Calculated properties

In the lab, Si0.8C0.2 (alloy, amorphous) shows a band gap of 2.0 eV (film, plasma-deposited from SiH4 and C2H4). DFT-r2SCAN gives phosphorus incorporated on the silicon sublattice (P_Si) (site 4 of 5) in Si4C [C2] (site fraction 1/32) a computed widest gap near the Fermi level of 0.708 eV and a computed gap between filled and empty levels of 0.000 eV.
r2SCANh predicts that a neutral tin vacancy defect (Vac_Sn) (4-fold site) in ordered SnGe1.5Si0.5N4 [R3m] (supercell size: 28 atoms) (remark: doubtful: the moment doesn't fit the electron count, so bands are partly filled on this k-mesh) has a computed widest gap near the Fermi level of 0.751 eV, a computed gap between filled and empty levels of 0.000 eV, a net spin moment of the cell of 1.5 μB and a largest spin moment on one atom of 0.607 μB.
DFT-r2SCAN gives calcium incorporated on the magnesium sublattice (Ca_Mg) (site 1 of 2) in MgS2O7 (magnesium pyrosulfate) [P-1] (site fraction 1/4) a computed widest gap near the Fermi level of 6.553 eV and a computed gap between filled and empty levels of 6.553 eV.
r2SCAN+D3(BJ) predicts that SiSSe [Cmmm] has a computed widest gap near the Fermi level of 2.443 eV and a computed gap between filled and empty levels of 2.443 eV.
DFT-HSE06 gives ScHfTaO6 [P42nm] a computed widest gap near the Fermi level of 5.109 eV and a computed gap between filled and empty levels of 5.109 eV.
DFT-PBEsol gives arsenic incorporated on the sulfur sublattice (As_S) (site 2 of 3) in Bi3PS3 [P21/m] (site fraction 1/12) a computed widest gap near the Fermi level of 0.212 eV and a computed gap between filled and empty levels of 0.000 eV.
DFT-r2SCAN gives silver incorporated on the tin sublattice (Ag_Sn) in a sheet of SnSe (tin selenide) (site fraction 1/18) a computed widest gap near the Fermi level of 1.199 eV and a computed gap between filled and empty levels of 0.000 eV.
As measured, undoped Ag2ZnSiS4 (monoclinic, Pc) has a band gap of 3.28 eV (direct). DFT-HSE06 gives arsenic incorporated on the sulfur sublattice (As_S) (site 2 of 4) in Ag2ZnSiS4 [Pc] (site fraction 1/16) a computed widest gap near the Fermi level of 1.463 eV, a computed gap between filled and empty levels of 1.088 eV, a net spin moment of the cell of 1 μB and a largest spin moment on one atom of 0.295 μB.
rVV10 predicts that SnGe3SeTe3 [Pm] has a computed widest gap near the Fermi level of 0.396 eV and a computed gap between filled and empty levels of 0.396 eV.
SOGGA gives manganese incorporated on the indium sublattice (Mn_In) (site 2 of 2) in In2Te5 (diindium pentatelluride) [P1] (site fraction 1/8) (remark: doubtful) a computed widest gap near the Fermi level of 0.218 eV.
HLE17 predicts that Mg16O4AsS11 [Cm] (remark: doubtful) has a computed widest gap near the Fermi level of 1.668 eV.
SCAN+rVV10 predicts that double perovskite MgLa2TiO6 has a computed widest gap near the Fermi level of 3.732 eV and a computed gap between filled and empty levels of 3.732 eV.
r2SCAN+rVV10 predicts that WMo3S2Te6 [Cm] has a computed widest gap near the Fermi level of 0.614 eV and a computed gap between filled and empty levels of 0.614 eV.
DFT-HSE06 predicts that BaLa2S4 [Cmcm] has a computed widest gap near the Fermi level of 2.473 eV and a computed gap between filled and empty levels of 2.473 eV.
r2SCANh gives Se substituting for Te in Bi2O2Te [I4/mmm] (1 in 5) a computed widest gap near the Fermi level of 0.676 eV and a computed gap between filled and empty levels of 0.676 eV.
optB86b-vdW predicts that yttrium incorporated on the barium sublattice (Y_Ba) in laurionite-type BaHOI (site fraction 1/8) has a computed widest gap near the Fermi level of 3.329 eV and a computed gap between filled and empty levels of 0.117 eV.